DFT results

* amorphous InGaZnO4 (cooled at 270 K/ps), O atom (bonded to 2 In and 1 Ga; 3.46 Å from the defect) at interstitial H (charge +1; as a hydroxyl; nearest metals Zn at 2.5 Å, Zn at 2.5 Å, In at 2.7 Å, Ga at 3.0 Å and Ga at 3.0 Å): LAK on r2SCAN geometries (remark: such values missed their lab check; a learned potential made the glass) ¹⁷O C_Q 5.15 MHz
* amorphous In-Ga-Zn oxide (In:Ga:Zn = 1:3:6), O atom (bonded to 1 In, 1 Ga and 1 Zn; 3.05 Å from the defect) at an O vacancy holding one H (charge +1; as H on metal; the missing O was bonded to 1 In and 2 Zn; nearest metals Zn at 1.9 Å, In at 2.1 Å, Zn at 2.4 Å, Zn at 3.0 Å and Zn at 3.0 Å): LAK on r2SCAN geometries (remark: such values missed their lab check; a learned potential made the glass) ¹⁷O C_Q 4.91 MHz
* amorphous oxide with a metal composition of In:Ga:Zn = 2:2:1, O atom (bonded to 1 In, 1 Ga and 1 Zn at 1.84 to 2.17 Å), defect-free, quenched sample 3: r2SCAN with semicore states (remark: such values missed their lab check; a learned potential made the glass; the sign means little, as η is near 1) ¹⁷O C_Q 3.64 MHz
* amorphous oxide with a metal composition of In:Ga:Zn = 3:1:2, O atom (bonded to 2 In and 1 Zn at 2.01 to 2.12 Å), defect-free, quenched sample 5: HSE06 on r2SCAN geometries (remark: such values missed their lab check; a learned potential made the glass) ¹⁷O C_Q 5.79 MHz
* amorphous In2O3 (a-In2O3), O atom (bonded to 4 In at 2.13 to 2.49 Å), defect-free, quenched sample 1: DFT (r2SCAN) (remark: such values missed their lab check; a learned potential made the glass) ¹⁷O C_Q 3.41 MHz, ηQ 0.36
* amorphous oxide with a metal composition of In:Ga:Zn = 5:1:3, O atom (neighbours Zn at 1.91 Å (which has 4 O), In at 2.07 Å (5 O), In at 2.18 Å (6 O); 2.35 Å from the defect) at an O vacancy holding one H (charge +1; as H on metal; the missing O was bonded to 2 In, 1 Ga and 1 Zn; nearest metals In at 2.0 Å, In at 2.2 Å, Zn at 2.5 Å, Ga at 2.8 Å and Zn at 3.6 Å): HSE06 on r2SCAN geometries (remark: such values missed their lab check; a learned potential made the glass; the structure isn't a minimum in HSE06) ¹⁷O C_Q 3.53 MHz, ηQ 0.81
* amorphous oxide with a metal composition of In:Ga:Zn = 1:3:2, O atom (bonded to 1 In and 2 Ga at 1.84 to 2.24 Å), defect-free, quenched sample 2: r2SCAN with semicore states (remark: such values missed their lab check; a learned potential made the glass) ¹⁷O C_Q 6.11 MHz
* amorphous In-Ga-Zn oxide (In:Ga:Zn = 4:2:3), O atom (bonded to 1 In and 2 Zn; to 1 In, 1 Ga and 2 Zn without the defect; 3.22 Å from the defect) at interstitial H (charge -1; as a hydroxyl; nearest metals Zn at 2.3 Å, Ga at 2.5 Å, Zn at 2.6 Å, In at 2.8 Å and Zn at 2.9 Å): DFT (r2SCAN) (remark: such values missed their lab check; a learned potential made the glass; it may ionize in a larger cell; metals trap two of the electrons, and in HSE06 such forms are almost never as stable as charge +1; includes a lasting rearrangement of the glass) ¹⁷O C_Q 4.63 MHz, ηQ 0.55
* amorphous oxide with a metal composition of In:Ga:Zn = 3:2:1, O atom (bonded to 4 In; 3.18 Å from the defect) at interstitial H (charge +1; as a hydroxyl; nearest metals In at 2.4 Å, In at 2.6 Å, Ga at 2.6 Å, Ga at 2.6 Å and Zn at 2.7 Å): HSE06 on r2SCAN geometries (remark: such values missed their lab check; a learned potential made the glass; the sign means little, as η is near 1) ¹⁷O C_Q -2.27 MHz
* amorphous oxide with a metal composition of In:Ga:Zn = 1:4:1, O atom (bonded to 1 In and 2 Ga; 3.46 Å from the defect) at interstitial H (charge -1; as H on metal; nearest metals Zn at 1.6 Å, Ga at 1.8 Å, Ga at 2.7 Å, Ga at 3.4 Å and Ga at 3.4 Å): HSE06 on r2SCAN geometries (remark: such values missed their lab check; a learned potential made the glass; usually not the lowest form at this charge) ¹⁷O C_Q 3.57 MHz
* amorphous oxide with a metal composition of In:Ga:Zn = 2:1:1, O atom (bonded to 1 In, 1 Ga and 2 Zn; 3.53 Å from the defect) at interstitial H (charge +1; as a hydroxyl; nearest metals Ga at 2.3 Å, In at 2.4 Å, Ga at 2.5 Å, Ga at 2.8 Å and In at 3.0 Å): DFT (r2SCAN) (remark: such values missed their lab check; a learned potential made the glass) ¹⁷O C_Q 3.17 MHz, ηQ 0.36
* amorphous indium gallium oxide with an atomic In:Ga ratio of 2:1, O atom (bonded to 2 In and 1 Ga; 2.30 Å from the defect) at an O vacancy holding one H (charge +1; as H on metal; the missing O was bonded to 2 In and 1 Ga; nearest metals Ga at 1.9 Å, In at 2.0 Å, In at 2.1 Å, Ga at 3.4 Å and In at 3.6 Å): HSE06 on r2SCAN geometries (remark: such values missed their lab check; a learned potential made the glass) ¹⁷O C_Q 3.84 MHz